## HfZr2CN2 [I4/mmm], (100) face, 9.7 Å thick film
r2SCAN results
surface energy: 3.2 J/m2

## ZrPdSn [Pnma], (010) face, 6.8 Å thick film
r2SCAN results
work function: 4.4 eV

## Zr4PtCu [P4/mmm], V_Zr[0] (14-fold site), 24-atom host supercell
HSE06 results
density of states within about 0.4 eV of the Fermi level: 0.652 states/eV per atom

## Cs2NaFeH6 [P-3m1], (11-20) surface, 12.3 Å film
PET-OMat-S (machine-learned potential) results
surface energy: 0.2 J/m2

## LaY2Fe2Ni7 [C2]
BEEF-vdW results
remark: doubtful: it includes the strain energy of another functional's geometry
energy of mixing from LaY2Ni9 and LaY2Fe9 in the R-3m structure: 12.10 meV/atom

## SrAu4Sn [F-43m], Ba_Sr, 1 of 4 replaced
MS-B86bl results
substitution energy: 0.3 eV

## Hf3Si2 [P4/mbm]
r2SCAN results
density of states within about 0.4 eV of the Fermi level: 0.614 states/eV per atom

## Li2BaAs2 [I4/mmm], (100) face, 13.5 Å thick film
TM results
electron affinity: 2.5 eV